DFT results

| Crystal | Symmetry | Case | Method | Result |
|---|---|---|---|---|
| ZnGa2SiAs4 | No. 121 | -2% biaxial strain in the (100) plane | DFT (PBEsol) | lowest optical-branch frequency at the BZ center (negative for an imaginary mode) 69.47 cm^-1 |
| RaS2 | No. 15 | +1.6% biaxial strain in the (001) plane, other dimensions held | HSE06 hybrid DFT | lowest optical-branch frequency at the BZ center (negative for an imaginary mode) 48.42 cm^-1 |
| Pb5Se3Te2 | No. 71 | - | r2SCAN meta-GGA | lowest optical-branch frequency at the BZ center (negative for an imaginary mode) -40.41 cm^-1 |
| Hf2MoIn | No. 123 | - | optB86b-vdW | lowest optical-branch frequency at the BZ center (negative for an imaginary mode) 90.70 cm^-1 |
| Ca3IrC4 | No. 12 | - | MACE-MPA-0 (machine-learned potential) | lowest optical-branch frequency at the BZ center (negative for an imaginary mode) 90.94 cm^-1 |
| ZrTiIr6 | No. 123 | - | DFT (PBEsol) | lowest optical-branch frequency at the BZ center (negative for an imaginary mode) 121.9 cm^-1; phonon-limited basal-plane resistivity at 300 K 13.93 micro-ohm cm; ρph(300 K) along c 12.47 micro-ohm cm; electron-phonon interaction constant lambda 0.430; 300 K electron mean free path 7.871 nm |
| NaAlAsH | No. 186 | at 3 GPa | HSE06 hybrid DFT | lowest optical-branch frequency at the BZ center (negative for an imaginary mode) 68.72 cm^-1 |
| Ba2Al | No. 139 | - | DFT (PBEsol) | lowest optical-branch frequency at the BZ center (negative for an imaginary mode) 67.60 cm^-1; phonon-limited basal-plane resistivity at 300 K 30.28 micro-ohm cm; ρph(300 K) along c 84.45 micro-ohm cm; electron-phonon interaction constant lambda 0.485; 300 K electron mean free path 6.263 nm |
| RbTaSCl4 | No. 5 | -2% biaxial strain in the (010) plane | DFT (PBEsol) | lowest optical-branch frequency at the BZ center (negative for an imaginary mode) 38.42 cm^-1; average electronic part of the relative permittivity 3.825; long-wavelength refractive index n∞ averaged over polarisation directions 1.956 |
| ScZrRuPt | No. 216 | -1% biaxial strain in the (001) plane | DFT (PBEsol) | lowest optical-branch frequency at the BZ center (negative for an imaginary mode) 109.2 cm^-1 |
| VF5 | Cc | at 1 GPa | r²SCAN+D3(BJ) | lowest optical-branch frequency at the BZ center (negative for an imaginary mode) 18.28 cm^-1 |
| In2Al3P4As | No. 160 | on the lattice of In2Ga3P4As | DFT (PBEsol) | lowest optical-branch frequency at the BZ center (negative for an imaginary mode) 39.27 cm^-1 |